{"compound": "Cl + Hg system (two neutral atoms in free space)", "system": "lowest of the calculated electronic states", "method": "scalar-relativistic r²SCAN", "highest occupied orbital eigenvalue εH at 0.7 Å [eV]": -3.25, "highest occupied orbital eigenvalue εH at 0.8 Å [eV]": -3.44, "highest occupied orbital eigenvalue εH at 0.9 Å [eV]": -3.53, "highest occupied orbital eigenvalue εH at 1 Å [eV]": -3.67, "highest occupied orbital eigenvalue εH at 1.1 Å [eV]": -3.79, "highest occupied orbital eigenvalue εH at 1.2 Å [eV]": -3.91}
{"compound": "an isolated pair of neutral Ba atoms", "system": "lowest electronic state found", "method": "scalar-relativistic r²SCAN", "highest occupied orbital eigenvalue εH at 0.35 Å [eV]": -2.81, "highest occupied orbital eigenvalue εH at 0.4 Å [eV]": -2.50, "highest occupied orbital eigenvalue εH at 0.45 Å [eV]": -2.43, "highest occupied orbital eigenvalue εH at 0.5 Å [eV]": -8.99, "highest occupied orbital eigenvalue εH at 0.6 Å [eV]": -6.62, "highest occupied orbital eigenvalue εH at 0.7 Å [eV]": -4.50}